DFT results

Compound	Symmetry	Functional	Remark	Formation energy [eV/atom]
NbSi5C6	P3m1	PBEsol	-	-0.10
monoclinic Ca3Hf2ZrN6	C2/m	AM05	doubtful: it includes the strain energy of another functional's geometry	-1.61
AuZnGaSe3	Cm	r²SCAN	-	-0.52
tetragonal TiCu2Ge	P4/mmm	HSE06	-	-0.27
tetragonal ordered Cd0.25Hg0.5Zn0.25Te	I-4	SG4	-	-0.23
Cd3Sn2SeTe4	I4mm	PBEsol	-	-0.30
NbIr2Cu	I4/mmm	LDA	-	-0.35
cubic WRu2Cu	Fm-3m	HSE06	doubtful: it includes the strain energy of another functional's geometry	0.03